Computed values

filled skutterudite CeFe4P12 [Im-3]
functional: r²SCAN
theoretical density: 5.22 g/cm3
energy relative to the most stable decomposition products: -42 meV atom⁻¹
cohesive energy of the solid: 4.32 eV/atom

Br5 In1 Pb2 [I4/mcm], gap: HSE06, wavelength: 589, thickness: 500
functional: r2SCAN+rVV10
calculated Kane parameter E_p for the transition across the lowest direct bandgap: 0.00 eV

As2 Ca2 Cu1 Pd1 [P-6m2], no spin
functional: r²SCAN
theoretical density: 5.30 g/cm3
cohesive energy of the solid: 3.96 eV/atom
density of states at the Fermi energy: 0.303 per eV per atom

Br2 H6 N1 P1 [C2/m]
functional: r2SCAN+D4
cell volume per atom: 15.2 Å3/atom

NpNiB4 [Pbam]
functional: GGA-PBEsol
theoretical density: 10.13 g/cm3
density of states at the Fermi energy: 0.71 per eV per atom

Mg1 Ni8 [P4/mmm]
functional: r²SCAN
cell volume per atom: 11.0 Å3/atom

Ba2GdCu3O7 [Pmmm]
functional: r²SCAN
ΔE_f: -2.03 eV/atom

Ruddlesden-Popper Ba2ZrO4 [I4/mmm]
functional: HSE
calculated bandgap energy: 4.61 eV

AgBiOBr2 [P4/nmm]
functional: r2SCAN+rVV10
theoretical density: 7.42 g/cm3
cohesive energy of the solid: 3.24 eV/atom

Ca1 Ge1 H1 Ru1 [P4/nmm]
functional: r²SCAN
magnetization M: 0.00 Bohr magnetons per atom

Ba1 Bi4 Rh6 [P-6m2]
functional: r²SCAN
cell volume per atom: 20.4 Å3/atom

Li2 Pt1 Sb2 [I41/amd]
functional: r2SCAN+rVV10
cell volume per atom: 19.5 Å3/atom

H1 Na1 S1 [R3m]
functional: r²SCAN
magnetization M: 0.00 Bohr magnetons per atom

Ag1 F7 Ru1 [C2/m]
functional: r²SCAN
calculated bandgap energy: 1.33 eV

Al1 B2 Cr3 [Pmmn]
functional: r²SCAN
ΔE_f: -0.32 eV/atom

Zr6VSiC2 [Fm-3m]
functional: GGA-PBE
ΔE_f: -0.36 eV/atom

Cl6 Cs2 Sb1 [Fm-3m]
functional: GGA-PBE
magnetization M: 0.00 Bohr magnetons per atom

K4Na3Tl2Lu9O18 [C2/m]
functional: r2SCANh
cell volume per atom: 14.7 Å3/atom

Li1 Mo2 O8 Y1 [P-1]
functional: r²SCAN
theoretical density: 4.57 g/cm3
energy relative to the most stable decomposition products: 6 meV atom⁻¹
cohesive energy of the solid: 5.91 eV/atom
experimental value: Li1 Mo2 O8 Y1 (scheelite, I41/a): density 4.67 g/cm³ (single crystal)

half-Heusler MgAgSb
functional: r2SCAN+rVV10
bulk modulus K: 57 GPa

C6 Cu1 Fe1 K2 N6 [P-1]
functional: r²SCAN
ΔE_f: -0.05 eV/atom

B1 Co3 Mn1 [Pm-3m]
functional: r²SCAN
theoretical density: 7.48 g/cm3
energy relative to the most stable decomposition products: 247 meV atom⁻¹
cohesive energy of the solid: 4.70 eV/atom
density of states at the Fermi energy: 0.51 per eV per atom

Be1 C1 Mg1 [P63/mmc]
functional: DD-RSH-CAM
calculated DD-RSH-CAM E_g(min. direct) − E_g(fundamental): 1.16 eV

Cl4 Cs1 Hg1 Rb1 [Ama2], start: r²SCAN
functional: G0W0@r2SCAN
smallest direct quasiparticle gap from G0W0 on top of r2SCAN: 5.88 eV
difference between the direct and fundamental band gaps (G0W0 from r2SCAN): 0.00 eV

Cs2 O1 [Fm-3m]
functional: r2SCAN+rVV10
ΔE_f: -1.13 eV/atom
experimental value: Cs2 O1 (R-3m): formation enthalpy -82.1 kcal/mol (298 K)

CuAu-ordered CuAlSe2 [P-4m2]
functional: HSE
magnetization M: 0.00 Bohr magnetons per atom

C1 Ni1 Se1 Ta2 [R-3m]
functional: r2SCAN+rVV10
magnetization M: 0.00 Bohr magnetons per atom

Ag3 O8 P2 Pb1 [C2/m]
functional: r²SCAN
cell volume per atom: 13.2 Å3/atom

Li1 Sb1 Sn3 Te5 [R3m]
functional: r2SCAN+rVV10
theoretical density: 6.10 g/cm3
energy relative to the most stable decomposition products: 15 meV atom⁻¹
cohesive energy of the solid: 3.10 eV/atom

K1 Mg1 Sn1 [P4/nmm]
functional: GGA-PBE
theoretical density: 2.97 g/cm3
energy relative to the most stable decomposition products: 24 meV atom⁻¹
cohesive energy of the solid: 2.05 eV/atom
density of states at the Fermi energy: 0.70 per eV per atom

Cs1 O6 P1 S1 [P1]
functional: r2SCAN+rVV10
bulk modulus K: 17 GPa

B2 Pt2 Rb1 [Fddd]
functional: r²SCAN
magnetization M: 0.00 Bohr magnetons per atom